{"formula": "Ni4GeSi3", "sg": "P21", "case": "-4.5% biaxial strain in the (001) plane, other dimensions held", "xc": "DFT (PBEsol)", "remark": "doubtful", "energy relative to the unstrained cell [meV/atom]": 62.84}
{"formula": "hcp aluminium", "case": "+1% (0001) biaxial strain, out-of-plane dimension fixed", "xc": "EAM (force field)", "energy relative to the unstrained cell [meV/atom]": 1.836, "mean in-plane stress, positive in tension [GPa]": 1.681}
{"formula": "cubic perovskite thallium manganese trifluoride", "case": "uniaxially strained by +0.75% along [001]", "xc": "PET-OMat-S (machine-learned potential)", "energy relative to the unstrained cell [meV/atom]": 0.214, "uniaxial stress, positive in tension [GPa]": 0.562}
{"formula": "Ti2CuAl3", "sg": "Cm", "case": "-0.75% biaxial strain in the (010) plane", "xc": "MACE-MPA-0 (machine-learned potential)", "energy relative to the unstrained cell [meV/atom]": 0.803, "mean in-plane stress, positive in tension [GPa]": -1.136}